First-principles data

[r²SCAN molecular dynamics] AlN [P63mc], knocked-on aluminum atom, wurtzite structure, bonded to 4 N, 192-atom cell at 0 K, kicked along [-0.73 1 -0.27 -0.28], 43° from pointing at a bonded neighbour, on a line that passes 1.0 Å from the N atom 3.5 Å ahead (remark: not checked against measurements; from the kinematics of one head-on collision with a free atom): lowest Xe ion impact energy that can deliver the threshold recoil for any residual damage = 150 eV, threshold electron energy for any lasting knock-on damage = 641 keV